DFT results

Compound	Space group	Case	Method	Remark	Thermal conductivity (lattice part, 200 K) [W m⁻¹ K⁻¹]	Thermal conductivity (lattice part, 400 K) [W m⁻¹ K⁻¹]	Thermal conductivity (lattice part, 600 K) [W m⁻¹ K⁻¹]
diamond-cubic germanium	Fd$\bar{3}$m, #227	vanadium at a substitutional site, defect charge -1, spin moment 2 μ$_{B}$, concentration 1·10²⁰ cm⁻³, neglecting scattering by free electrons and holes	PBEsol (partly with r2SCAN force constants) + T-matrix and Boltzmann transport	the same calculation in r2SCAN missed its lab check on dopants that give free carriers; leaves out scattering by the defect's spin or reorientation; from a small supercell, whose images affect the defect strongly; the host's gap nearly or wholly closes in this functional	42.0	23.4	16.1
4H-SiC	P63mc	interstitial N, 4H polytype, neutral, 1 unpaired electron, 1e20 defects/cm³, averaged over directions	PBEsol (partly with r2SCAN force constants) + T-matrix and Boltzmann transport	the same calculation in r2SCAN missed its lab check; leaves out scattering by the defect's spin or reorientation; from a small supercell, whose images affect the defect strongly	336	142	96.1
zinc-blende boron phosphide	-	P-site C (CP), 1×10²⁰ cm⁻³ of defects in the -1 charge state, neglecting phonon-carrier scattering	r2SCAN + T-matrix and Boltzmann transport	this method missed its lab check on dopants that give free carriers	641	257	164
β-gallium oxide	C2/m, #12	Ga-site Hf (HfGa), Ga_oct site, charge state +1, n$_{def}$ = 1 × 10²⁰ cm⁻³, scattering by free carriers not included, isotropic average	r2SCAN + T-matrix and Boltzmann transport	this method missed its lab check on dopants that give free carriers; the defect's scattering is probably a little low	22.2	11.1	7.58
baddeleyite (zirconia)	-	Zr-site As (AsZr), -1 charge state, 1 × 10²⁰ defects per cm³, excluding scattering by free carriers, isotropic average	HSE06 (partly with r2SCAN force constants) + T-matrix and Boltzmann transport	the same calculation in r2SCAN missed its lab check on dopants that give free carriers; the defect's scattering is probably a little low; the host's anharmonic force constants fit less well than usual	15.7	7.68	5.39
wurtzite zinc oxide	P6$_{3}$mc, #186	Cu interstitial (Cu$_\text{i}$), +1 charge state, 1 × 10²⁰ defects per cm³, excluding scattering by free carriers, isotropic average	PBEsol (partly with r2SCAN force constants) + T-matrix and Boltzmann transport	the same calculation in r2SCAN missed its lab check on dopants that give free carriers; the defect's scattering is probably a little low	37.4	20.2	13.6
zinc-blende aluminum phosphide	-	P-site F (FP), q = +2, F relaxed off-site, no electron–phonon scattering, defect density 1e20 cm⁻³	PBEsol (partly with r2SCAN force constants) + T-matrix and Boltzmann transport	the same calculation in r2SCAN missed its lab check on dopants that give free carriers; the defect's scattering is probably a little low	48.5	27.7	20.1
monoclinic HfO2	P21/c	C on O's site, threefold O site, charge -2, no free-carrier scattering, 1e20 defects/cm³, averaged over directions	PBEsol (partly with r2SCAN force constants) + T-matrix and Boltzmann transport	the same calculation in r2SCAN missed its lab check on dopants that give free carriers; the defect's scattering is probably a little low; the host's anharmonic force constants fit less well than usual	16.3	8.32	5.79
wurtzite aluminum nitride	P6$_{3}$mc, #186	Al-site Sc (ScAl), neutral defects, 1 × 10²⁰ cm⁻³, directionally averaged	PBEsol (partly with r2SCAN force constants) + T-matrix and Boltzmann transport	the same calculation in r2SCAN missed its lab check	290	138	92.0
zinc-blende Ge$_{0.5}$Si$_{0.5}$	-	W interstitial (W$_\text{i}$), ordered cell, neutral defect density 1e20 cm⁻³	HSE06 (partly with r2SCAN force constants) + T-matrix and Boltzmann transport	the same calculation in r2SCAN missed its lab check; from a small supercell, whose images affect the defect strongly; the real, disordered material conducts heat much less well	46.5	28.4	22.1
cubic boron arsenide	F$\bar{4}$3m, #216	Cu interstitial (Cu$_\text{i}$), 1×10²⁰ cm⁻³ of defects in the +1 charge state, neglecting phonon-carrier scattering	HSE06 (partly with r2SCAN force constants) + T-matrix and Boltzmann transport	the same calculation in r2SCAN missed its lab check on dopants that give free carriers	215	135	108
C (carbon)	Fd$\bar{3}$m, #227	B interstitial (B$_\text{i}$), 1×10²⁰ cm⁻³ of defects in the -1 charge state, neglecting phonon-carrier scattering	HSE06 (partly with r2SCAN force constants) + T-matrix and Boltzmann transport	the same calculation in r2SCAN missed its lab check on dopants that give free carriers; from a small supercell, whose images affect the defect strongly	1920	669	517
ZnInGaO4	R3m	Er on In's site, ordered model, neutral, 1e20 defects/cm³, averaged over directions	HSE06 (partly with r2SCAN force constants) + T-matrix and Boltzmann transport	the same calculation in r2SCAN missed its lab check; the real, disordered material conducts heat much less well	37.7	16.2	10.4
zinc-blende AlAs	F-43m	La on Al's site, neutral, 1e20 defects/cm³	HSE06 (partly with r2SCAN force constants) + T-matrix and Boltzmann transport	the same calculation in r2SCAN missed its lab check; from a small supercell, whose images affect the defect strongly	32.5	21.8	16.7
zinc-blende GaAs	F-43m	C on Ga's site, charge +1, no free-carrier scattering, 1e20 defects/cm³	r2SCAN + T-matrix and Boltzmann transport	this method missed its lab check on dopants that give free carriers; the defect's scattering is probably a little low	43.3	22.9	15.5
zinc-blende InP	F-43m	Sb on P's site, neutral, 1e20 defects/cm³	r2SCAN + T-matrix and Boltzmann transport	this method missed its lab check	39.9	21.6	14.6